Computed values

| formula | space group | case | theory | remark | result |
|---|---|---|---|---|---|
| WC-type NbN | P-6m2 | +3% biaxial strain in the (0001) plane, other dimensions held | MACE-MPA-0 (machine-learned potential) | - | energy relative to the unstrained cell 52.32 meV/atom; mean in-plane stress, positive in tension 23.59 GPa |
| MgMn₅S₃Se₃ | P3m1 | (101̄0) biaxial strain, ε∥ = +3%, ε⊥ = 0 | MACE-MPA-0 (machine-learned potential) | - | energy relative to the unstrained cell 13.35 meV/atom; mean in-plane stress, positive in tension 2.795 GPa |
| Ti4C3 | R3m | -2% uniaxial strain along [0001] | GFN1-xTB (tight binding) | - | energy relative to the unstrained cell 4.127 meV/atom; uniaxial stress, positive in tension -6.002 GPa |
| β-MoGe₂ | I4/mmm | under biaxial strain of +1% in the (001) plane | PET-OMat-S (machine-learned potential) | - | energy relative to the unstrained cell 3.487 meV/atom; mean in-plane stress, positive in tension 3.606 GPa |
| rock-salt SnTe | Fm-3m | +1.6% uniaxial strain along [110] | vdW-DF-cx | - | energy relative to the unstrained cell 0.958 meV/atom; uniaxial stress, positive in tension 0.608 GPa |
| In₃Ga₃WO₁₂ | R3 | under biaxial strain of +2% in the (0001) plane | r²SCAN+rVV10 | - | energy relative to the unstrained cell 4.846 meV/atom; mean in-plane stress, positive in tension 3.657 GPa |
| ordered W₀.₃₇₅Mo₀.₆₂₅N | P3̄m1 | (0001) biaxial strain, ε∥ = -3%, ε⊥ = 0 | DFT-r2SCAN | doubtful | energy relative to the unstrained cell 55.75 meV/atom |
| ZrRuSi | P6̄2m | under biaxial strain of +1% in the (112̄0) plane | PET-MAD-S 1.6 (machine-learned potential) | - | energy relative to the unstrained cell 3.315 meV/atom; mean in-plane stress, positive in tension 3.227 GPa |
| ordered Mg₀.₅Zn₀.₅O | R3m | under biaxial strain of +1.2% in the (0001) plane | revPBE+D3 | - | energy relative to the unstrained cell 2.419 meV/atom; mean in-plane stress, positive in tension 2.664 GPa |
| CrFeBr6 | - | sheet, +1.6% biaxial strain in its plane | PET-OMat-S (machine-learned potential) | not the ground state | energy relative to the unstrained cell 2.011 meV/atom; mean in-plane stress, positive in tension -0.455 N/m |
| GeSi₂N₄ | Pm | [001] axis strained uniaxially by +0.8% | SevenNet-0+D3(BJ) (machine-learned potential) | - | energy relative to the unstrained cell 0.550 meV/atom; uniaxial stress, positive in tension 1.993 GPa |
| TaNb₃C₃ | R3m | under biaxial strain of +1.5% in the (0001) plane | MACE-MPA-0 (machine-learned potential) | - | energy relative to the unstrained cell 8.571 meV/atom; mean in-plane stress, positive in tension 7.141 GPa |